Computed values

* FeB-type titanium monoboride, sheared by +2.25% between the [001] and [010] axes: GGA-PBEsol mean nearest-neighbour distance 2.056 Å, shortest B nearest-neighbour distance 1.792 Å, distance from B to its farthest first-shell neighbor 1.817 Å